We ran DFT-LDA on In3HfY2 (P4/mmm, No. 123) (on the lattice of Sc2HfIn3) and found that its near-Fermi-level density of states (DOS, window half-width ≈ 0.2 eV) is 0.847 states/eV per atom.
When Al4ScY (F-43m, No. 216) is calculated with SOGGA, the lowest optical-branch frequency at the BZ center (negative for an imaginary mode) is 179.4 cm^-1.
We ran AM05 on PdPtTi4 (P4/mmm, No. 123) and found that its atomic volume is 15.5 Å³/atom.
When Li2HgSiS3Se (Cm) is calculated with SevenNet-0 (machine-learned potential) (remark: without LO-TO splitting), the maximum zone-center phonon frequency (no LO-TO splitting) is 473 cm^-1.